Simulation summary

EAM (force field) run on Ta4MoPd [P4/mmm] finished: shear modulus (Hill average) = 67.41 GPa, Young's modulus (Hill average) = 181.3 GPa, elastic constant C11 = 247.2 GPa, elastic constant C12 = 164.0 GPa, elastic constant C13 = 165.8 GPa, elastic constant C33 = 268.6 GPa
PET-MAD-S 1.6 (machine-learned potential) run on CsIF [I4/mmm, #139] finished: shear modulus (Hill average) = 6.65 GPa, Young's modulus (Hill average) = 17.80 GPa, elastic constant C11 = 23.15 GPa, elastic constant C12 = 9.72 GPa, elastic constant C13 = 13.77 GPa, elastic constant C33 = 60.60 GPa
PET-OMat-S (machine-learned potential) run on LaGaAl [Amm2, #38] finished: shear modulus (Hill average) = 48.17 GPa, Young's modulus (Hill average) = 115.1 GPa, highest zone-centre vibration of the computed cell = 317.6 cm⁻¹, Poisson's ratio (Hill average) = 0.195, longitudinal speed of sound in a polycrystal = 4.903 km/s, transverse speed of sound in a polycrystal = 3.017 km/s
SevenNet-0 (machine-learned potential) run on Y2Pd2O5 [P42/m] finished: shear modulus (Hill average) = 38.66 GPa, Young's modulus (Hill average) = 105.3 GPa, elastic constant C11 = 176.8 GPa, elastic constant C12 = 93.65 GPa, elastic constant C13 = 92.31 GPa, elastic constant C33 = 251.4 GPa
MACE-MPA-0 (machine-learned potential) run on TiWCoCu [Pmmm, #47] finished: shear modulus (Hill average) = 52.06 GPa, Young's modulus (Hill average) = 143.1 GPa, Poisson's ratio (Hill average) = 0.374, longitudinal speed of sound in a polycrystal = 4.869 km/s, transverse speed of sound in a polycrystal = 2.185 km/s, elastic Debye temperature = 308.3 K
PET-OMat-S (machine-learned potential) run on Au3AsTe4 [I-42m, #121] finished: shear modulus (Hill average) = 11.75 GPa, Young's modulus (Hill average) = 32.65 GPa, elastic constant C11 = 61.90 GPa, elastic constant C12 = 43.74 GPa, elastic constant C13 = 42.88 GPa, elastic constant C33 = 59.10 GPa
PET-OMat-S (machine-learned potential) run on K2BaSrI6 [C2/m, #12] finished: shear modulus (Hill average) = 4.34 GPa, Young's modulus (Hill average) = 11.50 GPa, highest zone-centre vibration of the computed cell = 122.0 cm⁻¹, energy of mixing from KSrI3 and KBaI3 in the Cmcm structure = 0.090 meV/atom, Poisson's ratio (Hill average) = 0.325, longitudinal speed of sound in a polycrystal = 2.134 km/s
SevenNet-l3i5 (machine-learned potential) run on Ti3RhNi2 [P4/mmm] finished: shear modulus (Hill average) = 26.94 GPa, Young's modulus (Hill average) = 76.94 GPa, elastic constant C11 = 199.9 GPa, elastic constant C12 = 157.3 GPa, elastic constant C13 = 170.8 GPa, elastic constant C33 = 205.9 GPa